Relaxed structures from a DFT study of these cases:
- Si on Ga's site with added H near the interface of Al2O3 on cation-terminated In0.5Ga0.5As(001)
- Si on Ga's site near the interface of Al2O3 on cation-terminated In0.5Ga0.5As(001)

They can include metastable forms and reference structures, such as a clean host or a free molecule. Learned potentials proposed many of the starting structures, and made any amorphous part.

A periodic cell (Al58As48Ga27H3In28O98Si, charge +1, net moment 1 μB), relaxed in HSE06:
263
Lattice="11.849 0 0 0 11.7451 0 0.4268 0.5867 31.418" pbc="T T T"
In 6.512 5.626 0.025
In 0.484 0.109 0.06
Ga 9.088 3.134 0.087
O 7.862 10.581 0.125
Ga 2.658 3.304 0.23
In 11.429 6.594 0.272
In 6.138 0.048 0.461
Ga 2.91 9.164 0.834
Ga 8.964 9.263 0.83
As 4.394 4.72 1.514
As 7.648 1.801 1.652
As 10.261 4.701 1.655
As 7.529 7.453 1.743
As 1.683 1.662 1.821
As 1.546 7.465 1.818
As 10.55 10.767 1.864
As 4.429 10.613 2.001
In 0.049 3.207 3.106
In 5.931 3.25 3.068
Ga 9.023 0.353 3.205
Ga 3.107 6.071 3.167
Ga 8.887 6.061 3.232
In 5.998 8.945 3.271
In 0.078 9.106 3.296
Ga 3.01 0.332 3.381
As 1.692 4.62 4.614
As 7.634 10.521 4.607
As 4.468 1.783 4.704
As 10.315 1.826 4.695
As 7.522 4.613 4.681
As 4.338 7.573 4.718
As 10.303 7.56 4.658
As 1.679 10.532 4.776
In 6.032 0.22 6.104
In 11.882 0.295 6.132
Ga 3.042 3.2 6.134
In 0.098 6.108 6.081
In 5.973 6.113 6.144
Ga 8.953 9.052 6.108
Ga 8.929 3.213 6.162
Ga 3.02 9.057 6.203
As 1.658 1.737 7.599
As 7.591 1.7 7.609
As 4.39 4.652 7.626
As 10.336 4.676 7.594
As 1.643 7.569 7.621
As 7.577 7.598 7.597
As 4.413 10.535 7.612
As 10.306 10.527 7.584
Ga 3.011 0.25 9.043
Ga 8.967 6.137 9.046
In 11.882 9.053 9.046
Ga 8.948 0.229 9.058
In 6.009 3.184 9.059
In 11.917 3.203 9.067
Ga 3.019 6.108 9.068
In 5.965 9.034 9.071
As 4.384 1.726 10.499
As 10.328 1.704 10.522
As 7.621 4.657 10.528
As 1.631 10.511 10.514
As 7.564 10.506 10.527
As 1.643 4.681 10.559
As 4.386 7.545 10.55
As 10.308 7.599 10.556
In 5.941 0.226 11.94
In 11.906 0.241 11.99
Ga 3.049 3.205 11.955
Ga 9.011 3.201 11.982
In 6.03 6.108 12.005
In 11.916 6.161 12.037
Ga 2.961 9 11.952
Ga 8.873 9.011 11.994
As 1.721 1.693 13.396
As 7.534 1.733 13.397
As 4.364 10.443 13.354
As 4.449 4.618 13.455
As 10.378 4.641 13.515
As 10.226 10.524 13.452
As 7.594 7.539 13.551
As 1.613 7.642 13.562
Si 8.824 11.975 14.722
Ga 3.058 11.914 14.797
In 0.263 3.209 14.901
Ga 3.104 6.126 14.89
In 5.961 9.101 14.89
In 5.961 3.157 15.03
Ga 8.989 6.058 15.04
In 11.679 8.971 15.047
H 9.328 2.839 15.276
As 10.07 1.78 16.06
As 1.476 10.666 16.227
As 7.466 10.804 16.241
As 4.527 1.387 16.346
As 1.938 4.548 16.391
As 4.428 7.61 16.424
As 7.588 4.565 16.565
As 10.299 7.444 16.657
Ga 2.73 9.001 17.523
Ga 8.761 9.16 17.49
Ga 3.163 2.829 17.685
In 6.367 6.511 17.807
Ga 8.805 2.81 18.015
In 0.368 5.84 18.009
O 1.444 7.818 18.201
In 6.081 0.434 18.327
O 7.336 8.247 18.359
In 1.313 11.734 18.601
O 1.722 2.05 18.673
O 7.864 1.482 18.946
H 9.857 3.558 18.878
O 4.417 3.333 18.967
O 2.882 10.242 18.993
O 8.765 10.193 19.13
O 3.499 6.044 19.524
O 4.335 0.749 19.635
O 5.784 10.329 19.675
O 0.815 4.657 19.803
Al 4.672 4.839 19.808
O 6.163 5.839 19.796
Al 0.941 8.315 19.767
Al 7.253 9.338 19.766
O 11.331 9.255 19.854
Al 1.218 2.974 20.107
O 11.776 11.684 20.099
Al 10.202 10.681 20.16
Al 4.102 10.823 20.172
Al 4.437 2.27 20.636
O 11.899 7.078 20.713
Al 8.074 1.483 20.779
O 11.532 2.51 20.824
O 6.336 2.202 20.919
O 2.345 8.351 20.863
Al 3.209 6.842 20.995
O 9.648 0.528 21.098
O 2.675 2.96 21.122
O 7.23 8.246 21.195
Al 0.553 5.532 21.288
O 4.842 4.036 21.396
Al 6.272 6.721 21.367
O 8.632 3.122 21.473
Al 10.925 8.439 21.493
O 9.551 9.676 21.523
Al 11.484 0.875 21.697
O 3.255 10.639 21.794
Al 10.359 3.307 21.933
Al 6.775 3.697 21.924
O 7.415 11.927 21.927
O 2.224 5.699 21.996
O 4.639 6.971 21.997
O 4.374 1.188 22.208
O 10.998 4.949 22.214
O 1.321 0.95 22.416
O 7.002 5.451 22.363
Al 2.199 9.277 22.405
Al 3.131 4.113 22.46
O 9.852 7.441 22.512
O 0.379 9.132 22.521
Al 6.058 1.088 22.634
Al 8.445 8.61 22.558
Al 9.041 11.465 22.812
Al 2.931 12.105 22.869
O 10.912 11.474 23.069
O 11.071 2.335 23.238
O 6.603 2.697 23.363
Al 10.313 6.056 23.489
O 1.642 3.792 23.602
O 2.905 8.121 23.584
O 4.212 4.782 23.704
O 8.546 9.988 23.737
Al 1.115 2.094 23.811
Al 3.835 6.584 23.807
O 8.902 1.172 23.936
O 7.587 7.709 23.866
Al 11.889 10.287 23.852
O 1.875 10.379 24.044
Al 7.335 5.994 24.052
O 9 5.195 24.245
O 6.24 0.466 24.389
O 2.851 1.334 24.378
O 11.788 6.394 24.422
Al 7.406 1.775 24.606
Al 1.217 5.142 24.735
O 5.285 6.817 24.773
Al 10.36 1.69 24.9
Al 2.45 8.996 25.059
Al 8.187 8.951 25.147
O 12.139 1.476 25.235
O 2.666 5.97 25.244
O 11.07 9.583 25.235
Al 5.08 4.721 25.261
O 6.845 4.81 25.255
O 6.379 9.564 25.435
O 9.502 7.588 25.555
Al 8.582 4.155 25.721
Al 11.438 7.802 25.702
O 10.284 3.377 25.774
Al 3.739 1.514 25.908
Al 5.425 8.173 25.923
Al 6.119 11.25 25.878
O 4.657 3.082 25.975
O 7.885 2.533 26.061
O 1.288 8.34 26.176
O 3.759 8.793 26.189
O 9.787 0.518 26.279
O 1.068 4.337 26.309
O 4.62 11.855 26.551
O 8.634 9.717 26.718
Al 10.321 10.528 26.704
Al 0.777 1.077 26.849
O 4.558 5.396 26.923
Al 2.654 5.136 27.025
O 11.179 6.598 27.044
O 2.428 1.521 27.133
Al 11.454 3.688 27.09
Al 9.414 6.673 27.06
O 6.621 7.486 27.09
O 12.129 11.204 27.057
O 6.985 12.079 27.223
O 8.769 5.06 27.258
Al 8.5 1.301 27.378
Al 2.635 8.133 27.572
Al 4.881 3.702 27.74
O 11.581 2.094 27.871
O 1.955 6.492 27.97
Al 5.636 6.356 28.132
Al 7.676 8.848 28.054
O 3.129 3.844 28.214
O 10.867 9.469 28.208
Al 12.148 6.231 28.44
O 4.209 7.606 28.369
Al 5.447 12.163 28.363
O 4.936 2.135 28.477
O 8.818 2.69 28.532
O 6.299 4.641 28.467
O 8.904 7.476 28.476
O 6.12 9.716 28.471
Al 0.401 10.439 28.609
Al 8.037 4.239 28.721
O 11.782 4.521 28.68
O 2 9.561 28.66
Al 3.108 1.991 28.768
O 9.26 12.077 28.833
O 3.749 11.935 29.148
Al 10.597 1.419 29.228
Al 5.222 8.581 29.427
Al 10.037 8.489 29.459
O 8.495 9.523 29.52
O 11.483 7.205 29.677
Al 3.059 10.5 29.744
O 11.783 11.789 29.713
O 6.182 7.115 29.76
Al 8.084 11.172 29.777
O 6.539 12.061 29.836
O 1.735 2.149 29.916
Al 0.647 3.549 30.017
O 8.32 4.755 30.443
O 10.897 2.695 30.558
O 4.192 9.391 30.57
H 4.132 3.243 30.68
O 1.493 4.654 31.073
O 10.462 8.786 31.192
O 2.156 10.787 31.224
